First-principles data

- MnFe$_7$B$_4$ [Cmm2], -1.2% equibiaxial strain in (001): PBEsol lattice parameter a 4.084 Å, b lattice parameter 6.998 Å, cell length c 7.095 Å, density 8.011 g/cm^3, mean nearest-neighbour distance 2.097 Å, shortest Mn nearest-neighbour distance 2.122 Å